Computed values

| Crystal | Symmetry | System | Method | Remark | Result |
|---|---|---|---|---|---|
| HZO | Pc, #7 | Ga-on-Hf substitution neighboring a W-on-Hf substitution, polar orthorhombic phase, Hf and Zr in alternate (001) planes, charge -2, spin 3/2, about C1 symmetry, nucleus: O with 1 Zr at 2.11 Å, 1 Hf at 2.12 Å and 1 W at 2.12 Å, 2.12 Å from the atom with the most spin | r2SCAN on HSE06 geometries | the sign means little, as η is near 1 | ¹⁷O NQCC 1.98 MHz |
| α-alumina | - | Rh-on-Al substitution, charge -3, spin 1/2, about C1 symmetry, nucleus: O with 3 Al at 1.81 to 1.83 Å and 1 Rh at 2.05 Å, 2.05 Å from the atom with the most spin | r2SCAN on HSE06 geometries | this charge is never the stable one | ¹⁷O NQCC -1.41 MHz; spin density integrated over the atom's Voronoi cell 0.037 electrons |
| beta-Ga2O3 | C2/m | Ca on Ga's site next to a vacancy of O, charge 0, spin 1/2, on the O site with 3 Ga at a mean 1.91 Å and the Ga site with 6 O at a mean 2.00 Å, about C1 symmetry, nucleus: O with 4 Ga at 1.86 to 2.07 Å, 1.86 Å from the atom with the most spin | r2SCAN on HSE06 geometries | this charge is never the stable one | ¹⁷O NQCC -2.40 MHz; spin density integrated over the atom's Voronoi cell 0.043 electrons |
| monoclinic hafnium oxide | - | Sr-on-Hf substitution neighboring an O vacancy defect, charge -1, spin 1/2, on the O site with 3 Hf at a mean 2.08 Å, about C1 symmetry, nucleus: O with 4 Hf at 2.17 to 2.28 Å, 2.18 Å from the atom with the most spin | r2SCAN on HSE06 geometries | - | ¹⁷O NQCC 0.69 MHz; spin density integrated over the atom's Voronoi cell 0.088 electrons |
| tetragonal strontium titanate | I4/mcm, #140 | vanadium-on-Ti substitution, charge 0, spin 1/2, about C1 symmetry, nucleus: O with 1 V at 1.93 Å, 1 Ti at 1.96 Å and 2 Sr at 2.67 to 2.73 Å, 1.93 Å from the atom with the most spin | r2SCAN on HSE06 geometries | some of the distortion may be the host's own | ¹⁷O NQCC -2.10 MHz; spin density integrated over the atom's Voronoi cell 0.022 electrons |
| monoclinic zirconia | P21/c, #14 | Hf-on-Zr substitution neighboring a Ti-on-Zr substitution, charge -1, spin 1/2, about C1 symmetry, nucleus: O with 2 Zr at 2.01 to 2.12 Å and 1 Ti at 2.05 Å, 2.05 Å from the atom with the most spin | r2SCAN on HSE06 geometries | - | ¹⁷O NQCC 0.69 MHz; spin density integrated over the atom's Voronoi cell 0.015 electrons |
| hexagonal lanthanum oxide | P-3m1, #164 | Fe-on-La substitution, charge +2, spin 7/2, about Cs symmetry, nucleus: O with 5 La at 2.64 to 2.78 Å and 3 O at 2.66 to 3.02 Å, 3.28 Å from the atom with the most spin, mean of 2 alike | r2SCAN on HSE06 geometries | - | ¹⁷O NQCC -13.1 MHz; spin density integrated over the atom's Voronoi cell 0.749 electrons |
| c-indium oxide | - | Mg-on-In substitution neighboring a N-on-O substitution, charge +2, spin 1, on the In site with 6 O at a mean 2.19 Å, about C1 symmetry, nucleus: O with 4 In at 2.16 to 2.23 Å, 2.84 Å from the atom with the most spin | r2SCAN on HSE06 geometries | - | ¹⁷O NQCC -1.04 MHz; spin density integrated over the atom's Voronoi cell 0.034 electrons |